First-principles data

Compound & Symmetry & System & Functional & S at carrier concentration 1e+18 cm⁻³ and T = 300 K [μV/K] & S at carrier concentration 1e+19 cm⁻³ and T = 300 K [μV/K] & S at carrier concentration 1e+20 cm⁻³ and T = 300 K [μV/K] & S at carrier concentration 1e+21 cm⁻³ and T = 300 K [μV/K] \\
\hline
AgBS2 & I-42d & holes & HSE06+SOC & 659 & 462 & 270 & 109 \\